Calculated properties

Within HSE03+SOC, a neutral Pt vacancy in SrPtAl6 (P4/mmm) (32-atom cell) is found to have a density of electronic states g(E) within roughly 0.4 eV on either side of the Fermi level of 0.270 states/eV per atom.

Phosphorus at the carbon position (P_C) in orthorhombic Hf4TiC2N3 (Immm) (substitution level 1/6) was studied in HISS, where its density of electronic states g(E) within roughly 0.4 eV on either side of the Fermi level equals 0.254 states/eV per atom.

Within r2SCAN+D3(BJ), aluminum at the zinc position (Al_Zn) (site 3 of 3) in monoclinic SrZn3 (C2/m) (substitution level 1/27) is found to have a density of electronic states g(E) within roughly 0.4 eV on either side of the Fermi level of 0.437 states/eV per atom.

Within DFT (r2SCAN), a neutral Ag vacancy in RuCo2Ag (P3m1) (36-atom cell) is found to have a density of electronic states g(E) within roughly 0.4 eV on either side of the Fermi level of 0.862 states/eV per atom, a near-E_F spin polarization of -26.19 %, a total magnetization of the cell of 29.94 μB and a maximum site-projected spin moment of 1.939 μB.

covellite CuS was studied in WC, where its density of electronic states g(E) within roughly 0.4 eV on either side of the Fermi level equals 0.332 states/eV per atom.

Within hybrid DFT (HSE06), arsenic at the oxygen position (As_O) in B1 CdO (As doping level: 3.7%) is found to have a density of electronic states g(E) within roughly 0.4 eV on either side of the Fermi level of 0.118 states/eV per atom.

rhombohedral Hf2ZrCr2N5 (R-3m) was studied in DFT (PBEsol), where its density of electronic states g(E) within roughly 0.4 eV on either side of the Fermi level equals 0.378 states/eV per atom, its near-E_F spin polarization equals 9.92 % and its maximum site-projected spin moment equals 2.150 μB.

A neutral Ag vacancy in AgGaAl5 (P4/mmm) (28-atom cell) was studied in hybrid DFT (HSE06), where its density of electronic states g(E) within roughly 0.4 eV on either side of the Fermi level equals 0.357 states/eV per atom.

A neutral zinc vacancy (V_Zn) (site 2 of 3) in orthorhombic Pt2Cu3Zn3 (Pmmm) (periodic cell with 32 atoms) was studied in TM, where its density of electronic states g(E) within roughly 0.4 eV on either side of the Fermi level equals 0.276 states/eV per atom.

TiNb2C (Pmn21) was studied in DFT (PBEsol), where its density of electronic states g(E) within roughly 0.4 eV on either side of the Fermi level equals 0.636 states/eV per atom and its energy of mixing ΔE_mix (reference states: Nb3C and Ti3C, both in space group Pmmn) equals -6.656 meV per atom.

A neutral interstitial hydrogen atom (H_i) in orthorhombic Nb14RuPt (Cmmm) (periodic cell with 32 atoms) was studied in DFT (r2SCAN), where its density of electronic states g(E) within roughly 0.4 eV on either side of the Fermi level equals 0.850 states/eV per atom.

tetragonal Ca2CoPt3Si4 (P-4m2) was studied in DFT-LDA, where its density of electronic states g(E) within roughly 0.4 eV on either side of the Fermi level equals 0.501 states/eV per atom, its near-E_F spin polarization equals 0.40 % and its maximum site-projected spin moment equals 0.464 μB.

Chlorine at the nitrogen position (Cl_N) (next to 2 Hf, 1 Nb and 3 Zr) in monoclinic HfZr2NbN4 (P2/m) (substitution level 1/16) was studied in HSE12s, where its density of electronic states g(E) within roughly 0.4 eV on either side of the Fermi level equals 0.255 states/eV per atom.

A neutral nitrogen vacancy (V_N) in tetragonal Cr8N (P4_2/mnm) (periodic cell with 36 atoms) was studied in r2SCAN+rVV10 (remark: doubtful: the cells may be in different spin or electronic states, so their differences needn't come from the stated change), where its density of electronic states g(E) within roughly 0.4 eV on either side of the Fermi level equals 0.364 states/eV per atom.

Hg substituting for In (site 6 of 7) in In7AlPSb7 (Pm) (14.3% Hg) was studied in MS1, where its density of electronic states g(E) within roughly 0.4 eV on either side of the Fermi level equals 0.374 states/eV per atom.

Within BEEF-vdW, monoclinic NbV3Cu8 (C2/m) is found to have a density of electronic states g(E) within roughly 0.4 eV on either side of the Fermi level of 0.859 states/eV per atom and an energy of mixing ΔE_mix (reference states: NbCu2 and VCu2, both in space group Immm) of 0.763 meV per atom.

Within DFT (r2SCAN), a neutral germanium vacancy (V_Ge) (next to 3 Hf and 6 Ti) in trigonal HfTiGe (P31m) (periodic cell with 27 atoms) is found to have a density of electronic states g(E) within roughly 0.4 eV on either side of the Fermi level of 0.627 states/eV per atom.

Within DFT (PBEsol), CaZnSi (P63/mmc) is found to have a density of electronic states g(E) within roughly 0.4 eV on either side of the Fermi level of 0.259 states/eV per atom.

Within optB88-vdW, monoclinic Rh2Pt4In5Sn3 (Pm) is found to have a density of electronic states g(E) within roughly 0.4 eV on either side of the Fermi level of 0.464 states/eV per atom.

Within TM, Lu substituting for Sn in L12 Pt3Sn (Pm-3m) (1 in 8) is found to have a density of electronic states g(E) within roughly 0.4 eV on either side of the Fermi level of 0.381 states/eV per atom.

Within optB88-vdW, Sb substituting for Bi in La5Cu2Bi (I4/mcm) (1 in 4) is found to have a density of electronic states g(E) within roughly 0.4 eV on either side of the Fermi level of 1.200 states/eV per atom.

Within DFT (PBEsol), cubic CoNi7 (Fm-3m) is found to have a density of electronic states g(E) within roughly 0.4 eV on either side of the Fermi level of 1.388 states/eV per atom, a near-E_F spin polarization of -72.91 % and a maximum site-projected spin moment of 1.790 μB.

Neutral interstitial silicon (Si_i) in orthorhombic Sr2Pt4Al3Si (C222) (periodic cell with 30 atoms) was studied in N12, where its density of electronic states g(E) within roughly 0.4 eV on either side of the Fermi level equals 0.450 states/eV per atom.

Within hybrid DFT (HSE06), CdAuSn (F-43m) is found to have a density of electronic states g(E) within roughly 0.4 eV on either side of the Fermi level of 0.268 states/eV per atom.

Cadmium at the gallium position (Cd_Ga) (4-fold site) in tetragonal Sr2ZnGa3Al4 (P-4m2) (substitution level 1/12) was studied in TM, where its density of electronic states g(E) within roughly 0.4 eV on either side of the Fermi level equals 0.268 states/eV per atom.

Within DFT (r2SCAN), tin at the aluminum position (Sn_Al) in orthorhombic Mo5RuAgAl (Pmm2) (substitution level 1/4) is found to have a density of electronic states g(E) within roughly 0.4 eV on either side of the Fermi level of 0.602 states/eV per atom.

tetragonal La2Ir3PtSn4 (P-4m2) was studied in DFT (PBEsol), where its density of electronic states g(E) within roughly 0.4 eV on either side of the Fermi level equals 0.654 states/eV per atom.

tetragonal FeNbGe2 (P4/nmm) was studied in DFT (PBEsol), where its density of electronic states g(E) within roughly 0.4 eV on either side of the Fermi level equals 0.629 states/eV per atom, its near-E_F spin polarization equals -28.97 % and its maximum site-projected spin moment equals 2.476 μB.

Within DFT-LDA, ZrCuGaGe (P4/nmm) is found to have a density of electronic states g(E) within roughly 0.4 eV on either side of the Fermi level of 0.494 states/eV per atom.

Within DFT (PBEsol), WFe2Al (P4/mmm) is found to have a density of electronic states g(E) within roughly 0.4 eV on either side of the Fermi level of 0.882 states/eV per atom.

Within BEEF-vdW, trigonal Fe2Co19Pd9 (P321) (distant pair) is found to have a density of electronic states g(E) within roughly 0.4 eV on either side of the Fermi level of 1.004 states/eV per atom, a near-E_F spin polarization of -68.75 %, a total magnetization of the cell of 40.93 μB and a maximum site-projected spin moment of 2.944 μB.

Within DFT-LDA, titanium at the scandium position (Ti_Sc) in tetragonal ScPtAu (I4mm) (Ti doping level: 20%) is found to have a density of electronic states g(E) within roughly 0.4 eV on either side of the Fermi level of 0.474 states/eV per atom.